First-principles data

At the PBEsol (partly with r2SCAN force constants) + T-matrix and Boltzmann transport level, a Nb substitutional on Si in zincblende GeSi (F-43m) (ordered structure, charge state -1, 2 unpaired electrons, free-carrier scattering neglected, defect concentration 1 × 10²⁰ cm⁻³) (remark: the same calculation in r2SCAN missed its lab check on dopants that give free carriers; leaves out scattering by the defect's spin or reorientation; from a small supercell, whose images affect the defect strongly; the real, disordered material conducts heat much less well) shows a mean phonon-defect scattering rate at 0.5 THz (mass perturbation only) of 0.0099 ns⁻¹, a mean phonon-defect scattering rate at 1 THz (mass perturbation only) of 0.19 ns⁻¹, a mean phonon-defect scattering rate at 1.5 THz (mass perturbation only) of 1.5 ns⁻¹, a mean phonon-defect scattering rate at 2 THz (mass perturbation only) of 15 ns⁻¹, a mean phonon-defect scattering rate at 3 THz (mass perturbation only) of 24 ns⁻¹ and a mean phonon-defect scattering rate at 4 THz (mass perturbation only) of 16 ns⁻¹.
At the r2SCAN+rVV10//rev-vdW-DF2 level, the surface reaction Mo(NH₃)Br₃(ads) → Mo(NH₂)Br₃(ads) + H(ads) on the Mo/N-terminated (001) plane of β-Mo₂N (remark: the same calculation in rev-vdW-DF2 missed its lab check; may include the slab's own magnetism; the barrier may be far too high, as the path may not begin at the reactant's lowest pose) shows an activation barrier relative to the adsorbed reactant of 0.63 eV.
According to PBE0-D3(BJ)//ωB97X-D3(BJ), the gas-phase dissociation HfMeCl3 → HfMeCl2 + Cl (remark: not checked against measurements) has a bond dissociation energy at 0 K of 5.36 eV.
At the r2SCAN level, an added fluorine atom in amorphous WSi₂ (averaged over cells) (remark: not checked against measurements; a cell of the glass isn't fully settled; a most stable site has a host atom moved to another place, and a lower one may have been missed; an unconverged hop may be higher; a learned potential made the glass) shows a zero-point correction to the activation energy of diffusion of -0.02 eV.
According to B2GP-PLYP-D3(BJ)//ωB97X-D3(BJ), the gas-phase dipolar dissociation e⁻ + TiF₄(AsH₃) → TiF₄⁻ + AsH₃⁺ + e⁻ (remark: not checked against measurements) has a thermodynamic energy threshold E_thr at 0 K of 8.22 eV.
At the r2SCAN level, the Al adatom on fcc Al(111) (larger supercell (150 sites), unreconstructed surface) (remark: this method missed its lab check) shows a migration energy Em of 0.04 eV.
According to ωB97X-D3(BJ), the reactant-side complex (gas-phase oxidative addition, Ru(CO)₃ + CH₃OH → RuH(CH₃O)(CO)₃) (singlet spin state) has an entropy difference ΔS vs. free reactants (298 K, 1 bar) of -157.9 J/(mol K) and a Hirshfeld partial charge summed over the first reactant's atoms of -0.22 e.
At the r2SCAN+rVV10//rev-vdW-DF2 level, cyclo-[C(C(CH)(CH₂))CCHC(CH₃)CHCH] on Ru(10-15) (remark: the same calculation in rev-vdW-DF2 missed its lab check) shows a ΔEf [CH₄(g)/H₂(g) reference] of 7.88 eV.